Task: estimate the BEEF-vdW on rev-vdW-DF2 geometries result for an ordered monolayer of C6H6O (R-OH → RO* + H*, R = phenyl, H* on a surface anion) on clean α-Al2O3(0001) surface (3.41 × 10¹⁴ molecules/cm², 2 per cell) (remark: not checked against measurements).
Answer: reaction energy per molecule relative to the uncoated surface and gas-phase molecules (negative = favorable) -1.85 eV

Task: estimate the optB88-vdW on rev-vdW-DF2 geometries result for an ordered monolayer of the phosphonic acid C6H7O3P (R-PO(OH)2 → RPO3H* + ½ H2, R = phenyl) on pristine (110) facet of Ta (5.21 × 10¹⁴ molecules/cm², 2 per cell) (remark: not checked against measurements; a proton has passed between the heads, so the equation gives their average form).
Answer: reaction energy per molecule relative to the uncoated surface and gas-phase molecules (negative = favorable) -3.26 eV